When the point defect Hᵢ in alpha-germanium (at the measured lattice, charge 0, spin 1/2, about D3d symmetry, nucleus: Ge with 4 Ge at 2.45 Å, 4.02 Å from the atom with the most spin, mean of 12 alike) is calculated with HSE06 (remark: this charge is never the stable one; probably depends on the cell's size), the net spin on the atom (in its Voronoi cell) is 0.002 electrons and the net s spin on the atom (in its PAW sphere) is 0.001 electrons. We ran r²SCAN on Cl substituting for Mo at the coincidence interface of tetragonal MoSi2(110) with Ru(0001) (substituting on the most compressed Mo site, one solute atom per 1.24 nm², matched at 7:19 surface cells, rotated by 4.2°, Ru strained by 1.6% and 1.3%) (remark: not checked against measurements; an idealized interface, with no sites tried inside the Ru) and found that its segregation energy from a substitutional site in bulk MoSi2 (negative if bound) is -2.00 eV. When the point defect Crᵢ in t-hafnium dioxide is calculated with r²SCAN (remark: this charge state isn't settled), the distance from the Cr atom to its nearest neighbour, O (charge -2) is 2.02 Å. When interstitial Ta in alpha-Al2O3 [R-3c] (net spin 2 μB at charge +1 and 1 μB at charge 0) is calculated with HSE06, the mass-weighted displacement ΔQ between the charge states (+1/0) is 4.61 amu^½ Å and the largest displacement of an atom between the charge states (+1/0) is 0.55 Å. When randomly placed Mo atoms on Cu sites in Cu [Fm-3m] (5.8 per 100 lattice sites, begun with parallel moments, atoms at rest, averaged over directions, two spin channels in parallel) is calculated with r2SCAN + Kubo-Greenwood on PBEsol geometries (remark: spin mixing could raise it; this functional tends to overestimate metals' moments; relaxed without spin), the residual resistivity is 88.8 μΩ cm and the residual resistivity per defect concentration is 15 μΩ cm per % of sites. When vacancy-assisted calcium migration in NbB₂ (niobium diboride) [P6/mmm, No. 191] (substituting for Nb, as a complex with a vacant Nb site) is calculated with r²SCAN (remark: not checked against measurements; the ideal crystal is unstable in this method), the solute-vacancy binding energy (positive if they attract) is 0.04 eV. When gaseous TeMe(vinyl) (name: methyl(vinyl)tellurium) is calculated with binary-encounter-Bethe (BEB) theory on G0W0 levels//ωB97X-D3(BJ) (remark: this method missed its lab check), the peak total electron-impact ionization cross section is 14.3 Å². When a single titanium atom adsorbed on a suspended TiS₃ monolayer is calculated with HSE06 (remark: the same atoms are lower as another defect; such sites, shapes and spins missed their lab check), the net spin moment (charge +2) is 0.0 μB and the net spin moment (charge +1) is 1 μB. When the (Sc_{Al} + S_{N}) complex in 2H-aluminum nitride (defect charge of +1) is calculated with r²SCAN, the Bader charge of N (mean over 3 atoms 2.4 Å from the defect's centre) is -2.23 e, the Bader charge of Al (mean over 3 atoms 2.8 Å from the defect's centre) is 2.38 e, the Bader charge of N (one atom 3.6 Å from the defect's centre) is -2.37 e, the Bader charge of Al (mean over 3 atoms 3.7 Å from the defect's centre) is 2.39 e, the Bader charge of N (mean over 3 atoms 4.2 Å from the defect's centre) is -2.39 e and the Bader charge of Al (one atom 4.3 Å from the defect's centre) is 2.40 e. We ran ωB97M-V//ωB97X-D3(BJ) on the gas-phase protolysis WHCp2Cl + HCl → WCp2Cl2 + H2 (remark: this method missed its lab check on activation energies) and found that its activation enthalpy at 298 K (from separated reactants, singlet path) is 135.9 kJ/mol. We ran PBEsol on r2SCAN geometries on the recoil ejection of SiBr3 from the surface of bare buckled-dimer Si(100)-p(2×2) + Br (13.5 nm⁻²) (T = 0 K, supercell area 1.18 nm², outward normal recoil of the whole SiBr₃ species, with its Si atom 2.04 Å deeper than the topmost atom and 1 Si–Si bond to the surface) (remark: the same calculation in r2SCAN missed its lab check on differences between elements' cohesive energies) and found that its frozen-atom removal energy (to take neutral SiBr3 far away with every atom frozen) is 2.54 eV. We ran LDA on polar Pca2₁ Hf₀.₅Zr₀.₅O₂ containing Zn on 3.12% of cation sites together with compensating O-site vacancies on 1.56% of O sites (polar-phase (111) in-plane lattice, ε_∥ = +2%, this phase in its lowest-energy epitaxial orientation, single quasirandom Zr₁₆Hf₁₅ZnO₆₃ supercell) (remark: not checked against measurements) and found that its energy relative to the polar Pca21 film is 0.0 meV per formula unit. We ran HSE06 ΔSCF on r2SCAN+rVV10 geometries on a surface Zn atom (bonded to 4 O; 1.2 Å below the adsorbate-free surface's top heavy atom) beside intact adsorbed trisilylamine on hydroxylated wurtzite ZnO(0001), with 5.6 bridging OH per nm² (coverage 0.92 per nm²) (remark: its lab check passed, but had no case like this; the slab has an unscreened polarization field; the slab's own field lowers the top's lines by roughly 0.2 eV against the substrate's; its calibration, in a metal, may not carry over; at best metastable, as a reacted form is lower; a bond of the surface opens) and found that its core-level Zn 2p3/2 binding energy (from the vacuum level of the adsorbate-free surface, calibrated to one measured line) is 1024.66 eV. When the nearest metal to an H on metal at an O vacancy holding one H (charge +1) in amorphous In-Ga-Zn oxide (In:Ga:Zn = 5:1:3) is calculated with r2SCAN ΔSCF (remark: not checked against measurements; a learned potential made the glass; without the cell's charged background, about 0.2 eV higher per unit of positive charge), the core-level Ga 2p binding-energy shift (relative to its element's mean in the defect-free film, mean over 5 sites where that is Ga) is 0.40 eV, the core-level Ga 2p binding-energy shift (relative to its element's mean in the defect-free film, lowest of 5 sites where that is Ga) is 0.19 eV and the core-level Ga 2p binding-energy shift (relative to its element's mean in the defect-free film, highest of 5 sites where that is Ga) is 0.69 eV. When Ge substituting for Rh at the Σ3 (112)[1-10] symmetric tilt grain boundary in RhAl with the CsCl structure (solute swapped for a Rh atom 1.4 Å from the plane of the boundary, one per 0.87 nm² of boundary area) is calculated with r²SCAN (remark: not checked against measurements), the segregation energy from a substitutional site in bulk RhAl (negative if bound) is -1.30 eV. When the Sn_W substitutional defect at the (112) symmetric [1-10]-tilt grain boundary in C11b WSi₂ (area per solute atom of 0.82 nm²) is calculated with RPBE (remark: not checked against measurements), the Rice-Wang change in the work of separation per solute atom (negative if embrittling) (solute at its most stable site on either fracture surface) is -3.11 eV. When the aqueous equilibrium [Ca(C₂H₄NO₂)(H₂O)₅]⁺ + H₂O ⇌ [Ca(C₂H₄NO₂)(OH)(H₂O)₅] + H⁺ (ligand, in any protonation state: glycinate) is calculated with ωB97M-V/C-PCM//B3LYP-D4 with no outer waters and a literature proton hydration energy (remark: the same calculation in ωB97M-V/SMD missed its lab check), the pKa at 25 °C is 15.8. When a random O atom in amorphous Ga-Zn oxide (Ga:Zn = 2:1) (defect-free) is calculated with r2SCAN with half a core hole (remark: such values missed their lab check; a learned potential made the glass), the onset of the O K-edge absorption (where the cross-section reaches 0.25 Mb, with 1 eV broadening, calibrated to ZnO's measured peak, mean over 64 sites) is 532.76 eV, the onset of the O K-edge absorption (where the cross-section reaches 0.25 Mb, with 1 eV broadening, calibrated to ZnO's measured peak, lowest of 64 sites) is 531.74 eV, the onset of the O K-edge absorption (where the cross-section reaches 0.25 Mb, with 1 eV broadening, calibrated to ZnO's measured peak, highest of 64 sites) is 533.59 eV, the scatter (1σ) of the onset of the O K-edge absorption (over 64 sites) is 0.43 eV, the onset of the O K-edge absorption (where the cross-section reaches 0.25 Mb, with 1 eV broadening, calibrated to ZnO's measured peak, mean over the 30 sites where it's bonded to 2 Ga and 1 Zn) is 532.75 eV and the onset of the O K-edge absorption (where the cross-section reaches 0.25 Mb, with 1 eV broadening, calibrated to ZnO's measured peak, mean over the 4 sites where it's bonded to 2 Ga and 2 Zn) is 532.86 eV. We ran rev-vdW-DF2 on CH₃NC(CH₂)N(ads) → CH₃NC(CH)N(ads) + H(ads) on Al/Cu-terminated θ-CuAl₂(101) and found that its C-H distance in the transition state (breaking bond) is 1.74 Å, its magnitude of the transition state's imaginary frequency (rigid slab) is 1003 cm-1, its net Bader charge on the adsorbate in the transition state is -2.82 e and its zero-point correction to the forward barrier is -0.16 eV. We ran HSE06 on the point defect B_{S} in Zn₄SeS₃ [P-43m, No. 215] (ordered alloy) (remark: this charge state isn't settled) and found that its distance from the B atom to its nearest neighbour, Zn (charge -1) is 2.11 Å, its displacement of the B atom from the lattice site (charge -1) is 0.00 Å, its distance from the B atom to its nearest neighbour, Zn (charge -2) is 2.03 Å and its displacement of the B atom from the lattice site (charge -2) is 0.00 Å. When the reaction CCHCH2O* → CH2CHC* + O* on Pt(111) is calculated with r2SCAN+rVV10//rev-vdW-DF2 (remark: the same calculation in rev-vdW-DF2 missed its lab check), the activation barrier from the adsorbed reactant is 1.25 eV. When the band of the antisymmetric deformation of CH3 bonded to three Ru (2 modes per cell) at the reacting site after the step NMe2* → NMe* + CH3* (earlier: NMe2 is adsorbed alone) on clean Ru(0001) surface (cell covering 1.0 square nanometres) is calculated with rev-vdW-DF2 (remark: such values missed their lab check in r2SCAN+rVV10; the product may have lower forms), the harmonic wavenumber (intensity-weighted mean) is 1278 cm-1. When one triplet O2 molecule in vitreous As₂Se₃ (transition state at a single cell's bottleneck: centre to nearest atom of the empty glass 2.51 Å, shortest guest–glass separation O···As 2.64 Å) is calculated with r2SCAN+rVV10 (remark: a learned potential made the glass; the search can miss sites where the gas takes an electron or reacts; what the saddle joins is unconfirmed; the barrier is only a lower bound for its path), the harmonic wavenumber of the guest with the glass held still (highest mode) is 1460 cm-1, the harmonic wavenumber of the guest with the glass held still (2nd highest mode) is 190 cm-1, the harmonic wavenumber of the guest with the glass held still (3rd highest mode) is 160 cm-1, the harmonic wavenumber of the guest with the glass held still (4th highest mode) is 130 cm-1 and the harmonic wavenumber of the guest with the glass held still (5th highest mode) is 130 cm-1. We ran optB88-vdW//rev-vdW-DF2 on an adlayer of ZrCp on Al-terminated D023-ZrAl3(110) (2.45 nm² cell) (remark: not checked against measurements; at best metastable in rev-vdW-DF2; a forced packing, past saturation) and found that its mean formation energy per adsorbate (4.5 per nm², against Zr(s), CH4(g) and H2(g)) is 4.28 eV.